ScZrNi2 in P4/mmm (on the lattice of ScZrRu2) was studied in r2SCAN meta-GGA, where its average nearest-neighbor distance ⟨dNN⟩ equals 2.763 Å and its mean Ni-site bond distance (CN = 8) equals 2.797 Å.

Within r2SCAN meta-GGA, ZrTaB₄ in P6/mmm, no. 191 (1 + 1 superlattice) is found to have an ab-plane electron-phonon resistivity at 300 K of 5.952 μΩ cm, a ρc (phonon-limited, 300 K) of 7.348 μΩ cm, an electron-phonon coupling parameter of 0.391 and an electron mean free path λ (300 K) of 14.99 nm.

Pt₂Cu₅Ni in I4/mmm, no. 139 (+2% biaxial strain in the (100) plane) was studied in r2SCAN meta-GGA (remark: without LO-TO splitting), where its maximum zone-center phonon frequency (no LO-TO splitting) equals 254 cm-1.

Within SCAN+rVV10, CdInGaSe2Te2 in C2 is found to have an effective mass of electrons of 0.14 m_e.